First-principles data

According to r²SCAN+SOC, a neutral Ru-on-Ga antisite in VRu2Ga (Fm-3m) (32-atom cell, from the pure elements) has a ΔE<sub>f</sub> of 2.85 eV.
According to HSE06, a neutral Nb vacancy in YNbAsO (P4/nmm) (32-atom cell) has an electronic DOS in a window of about ±0.4 eV centered on the Fermi energy of 0.210 states/eV per atom.
At the LDA level, Ag on the Zn site in Ba<sub>3</sub>Au<sub>2</sub>Zn<sub>2</sub>P<sub>4</sub> (P-3m1, #164) (1 in 8) shows an electronic DOS in a window of about ±0.4 eV centered on the Fermi energy of 0.127 states/eV per atom.
At the HSE06 level, a neutral Zn-on-In antisite defect (2-fold site) in Rh<sub>2</sub>ZnIn<sub>5</sub> (P4<sub>2</sub>/m, #84) (32-atom cell) shows an electronic DOS in a window of about ±0.4 eV centered on the Fermi energy of 0.266 states/eV per atom.
According to SOGGA, a (10-10) film of Sr2Zn6Ga3 (about 13 Å thick (on the ordered crystal's own axes), with In for the outermost Ga) has a workfunction of 3.44 eV.
At the RPA@r²SCAN level, Ti<sub>3</sub>VB<sub>4</sub> (Cm, #8) shows a mixing enthalpy with respect to Cmcm VB and Cmcm TiB of -2.562 meV/atom.
According to r2SCAN, Zn on the Ga site in TiPt<sub>2</sub>Ga (Pmmn, #59) (1 in 8) has an electronic DOS in a window of about ±0.4 eV centered on the Fermi energy of 0.522 states/eV per atom.
According to PBEsol, Cd on the Cu site in Sc<sub>4</sub>AgCu (P4/mmm, #123) (1 in 4) has a substitution energy of 0.13 eV.
According to HSE12s, Fe<sub>4</sub>CoGa (110) (P4/mmm, #123) (8.1 Å film) (remark: doubtful: it includes the strain energy of another functional's geometry) has a γ<sub>surf</sub> of 1.61 J/m².
At the BEEF-vdW level, ScSbSe<sub>3</sub> (P2<sub>1</sub>/m, #11) shows a formation energy per atom of -0.98 eV atom⁻¹.
At the HSE06 level, the neutral Si vacancy (site 4 of 8) in Hf<sub>2</sub>TiNbSi<sub>8</sub> (Pm, #6) (24-atom cell, from the pure elements) (remark: doubtful: it includes the strain energy of another functional's geometry) shows a ΔE<sub>f</sub> of 1.19 eV.
At the MACE-MPA-0 (machine-learned potential) level, LaFe2PN (Cmcm) shows a formation energy per atom of -0.87 eV atom⁻¹.
At the PBEsol level, a neutral Sc-on-Rh antisite defect in Sc<sub>3</sub>RhGa<sub>2</sub> (P4/mmm, #123) (24-atom cell) shows an electronic DOS in a window of about ±0.4 eV centered on the Fermi energy of 0.690 states/eV per atom.
According to r2SCAN, lanthanum monogermanide (Cmcm, #63) has a formation energy per atom of -0.95 eV atom⁻¹.
At the PBEsol level, Ag on the Mg site in MgZr<sub>3</sub>Ti<sub>2</sub> (P4/mmm, #123) (1 in 4) shows an electronic DOS in a window of about ±0.4 eV centered on the Fermi energy of 1.136 states/eV per atom.
At the PBEsol level, Li on the Mg site in Mg<sub>4</sub>LaY (F-43m, #216) (1 in 32) shows a substitution energy of 0.24 eV.